| Crystal | Space group | Method | Remark | Result |
|---|---|---|---|---|
| LaBi₂O₄Cl | #15 | DFT-PBE | - | heat of formation -2.0 eV/atom |
| ZrTiAg | #107 | DFT-r2SCAN | - | bulk modulus B 113 GPa |
| Sr₂HoWO₆ | #12 | r²SCAN+U | 4f moments left out | magnetic moment per atom 0.0 Bohr magnetons per atom |
| TlBa₂BiO₆ | #225 | DFT-r2SCAN | - | calculated energy band gap 0.0 eV |
| Ag₇Fe₂O₂Cl₉ | #71 | r²SCAN+U+rVV10 | - | ρ 5.20 g/cm³; formation energy ΔE_cp relative to the most competing phases 40 meV per atom; N(E_F) 0.17 per eV per atom |
| NiBe₂B₂ | #139 | DFT-r2SCAN | - | elastic shear modulus 92 GPa; E-modulus 235 GPa |
| CaLaNiO₄ | #123 | DFT-r2SCAN | - | heat of formation -2.7 eV/atom |
| Cs₂KMnF₆ | #139 | r²SCAN+U+rVV10 | the magnetic order is undecided | maximum magnetic moment on an individual atom 3.30 μ_B; magnetisation μ_0M 0.26 T; E(lowest non-FM order) − E(FM) 0.0 meV per magnetic atom |
| Na₃Ni₁₀O₂₀ | #2 | r²SCAN+rVV10 | - | elastic shear modulus 41 GPa; E-modulus 104 GPa |
| Rb3MnH5 | I4/mcm | r²SCAN+rVV10 | - | magnetic moment per atom 0.0 Bohr magnetons per atom |
| chromium(III) arsenite (CrAsO₃) | #62 | r²SCAN+rVV10 | - | magnetic moment per atom 0.0 Bohr magnetons per atom |
| TlY₂F₇ | #12 | DFT-PBE | - | mean atomic volume 15 Å³ per atom |